According to MS-PBEl, the (100) surface of Na4OI2 (space group I4/mmm) (11.6 Å film) (remark: doubtful: it includes the strain energy of another functional's geometry) has a surface energy of 0.22 J/m².
At the rev-vdW-DF2 level, neutral Ptᵢ in Ca₂Pt₄ZnSn₃ (space group P-4m2, No. 115) (pure-element reservoirs, 30-atom supercell) (remark: doubtful: it includes the strain energy of another functional's geometry) shows a formation energy of 0.39 eV.
According to MACE-MPA-0 (machine-learned potential), Ca₃Zn₂Ga (space group P-3m1, No. 164) has a formation energy of -0.33 eV per atom.
According to r²SCAN, Ti3NbCo4Cu2 (space group Amm2) has a density of states within about 0.4 eV of the Fermi level of 0.733 states/eV per atom, a shear modulus (Hill average) of 72.17 GPa, a Young's modulus (Hill average) of 190.9 GPa, a Poisson's ratio (Hill average) of 0.323, a longitudinal speed of sound in a polycrystal of 6.048 km/s and a transverse speed of sound in a polycrystal of 3.094 km/s.
At the r²SCAN level, Ta₄Mo (space group I4/m, No. 87) shows a calculated band gap of 0.00 eV.
According to BLYP, Cd_Pd in Pd₃AuSn₂Sb₆ (space group R-3, No. 148) (1 in every 6 substituted) (remark: doubtful: it includes the strain energy of another functional's geometry) has a substitution energy of 1.33 eV.
At the SevenNet-l3i5 (machine-learned potential) level, neutral V_Fe (site 3 of 4) in Fe₇Ni (space group R-3m, No. 166) (32-atom supercell, Fe-rich conditions) shows a formation energy of 1.14 eV.
According to HSEsol, the Ag₂SnSe₃(010) surface (space group Cmc2₁, No. 36) (11.0-Å-thick slab) has a calculated smallest direct gap of 1.347 eV.
According to r2SCAN+SOC, neutral Ta_Sb in Ti₅TaSb₂ (space group P-4m2, No. 115) (cell size N_atoms = 32) has a density of states within about 0.4 eV of the Fermi level of 1.199 states/eV per atom.
According to HSE06@PBE, SiGe (space group Imm2) has a calculated widest gap near the Fermi level of 1.006 eV and a calculated gap between filled and empty levels of 1.006 eV. As measured, Si0.5Ge0.5 (alloy, amorphous) has an optical gap of 1.43 eV (film, hydrogenated a-Si,Ge:H, about 50 at.% Ge, magnetron sputtered, Tauc plot).
At the PBEsol level, the (11-20) surface of BiGaO3 (space group R-3) (5.2 Å film) shows a calculated band gap of 3.05 eV.
At the PBEsol level, CaIn₂PbBr₆ (space group R3, No. 146) shows a static dielectric constant of 14.2.